Computed values

Formula & Space group & System & Method & Result & expt. \\
\hline
α-Fe & - & uniaxial strain ∥ [111]: -0.8% & LDA+SOC & mean density of states in a window of roughly ±0.2 eV centred on E$_{F}$ 1.025 states/eV per atom; highest spin moment of any atom 1.995 μB; largest magnitude of the atomic orbital moment μ$_{L}$ 0.046 μB & unstrained Fe (bcc, Im-3m): ordered moment 2.22 μB (for Fe, polarised neutron diffraction) \\
Fe$_{4}$CoAl$_{2}$ & R$\bar{3}$m & - & r2SCAN & mean density of states in a window of roughly ±0.2 eV centred on E$_{F}$ 0.570 states/eV per atom; spin polarisation near the Fermi level -35.37 %; highest spin moment of any atom 2.645 μB & - \\
IrNiGe$_{2}$Si$_{2}$ & R$\bar{3}$m & - & TPSS & mean density of states in a window of roughly ±0.2 eV centred on E$_{F}$ 0.314 states/eV per atom & - \\
La$_{3}$Au$_{2}$Sn$_{4}$ & C2/m & - & PBEsol & mean density of states in a window of roughly ±0.2 eV centred on E$_{F}$ 0.514 states/eV per atom; Hill shear modulus 33.25 GPa; Hill-averaged Young's modulus 85.73 GPa; VRH Poisson's ratio 0.289; v$_{L}$ (polycrystal) 3.568 km/s; transverse sound velocity v$_{t}$ of the polycrystalline aggregate 1.943 km/s & - \\
SbNiF$_{6}$ & R$\bar{3}$ & 4.5 GPa & BLYP+SOC & mean density of states in a window of roughly ±0.2 eV centred on E$_{F}$ 0.298 states/eV per atom; highest spin moment of any atom 1.487 μB; largest magnitude of the atomic orbital moment μ$_{L}$ 0.124 μB & - \\
Sc$_{4}$Li$_{3}$Zn & P4/mmm & - & optB88-vdW & mean density of states in a window of roughly ±0.2 eV centred on E$_{F}$ 1.342 states/eV per atom & - \\
Ni$_{3}$AgSn$_{2}$Bi & Cm & - & TPSS & mean density of states in a window of roughly ±0.2 eV centred on E$_{F}$ 0.524 states/eV per atom & - \\
Cu$_{3}$InO$_{6}$ & Cmmm & - & r2SCAN & mean density of states in a window of roughly ±0.2 eV centred on E$_{F}$ 0.168 states/eV per atom; spin polarisation near the Fermi level -33.11 %; highest spin moment of any atom 0.893 μB & - \\